| compound | space group | theory | result |
|---|---|---|---|
| Pd3AuSn | C2/c | vdW-DF-cx | average DOS within approximately ±0.2 eV of the Fermi level 0.414 states/eV per atom |
| TiAg2 | P6/mmm | EAM (force field) | V/N 17.8 Å^3/atom |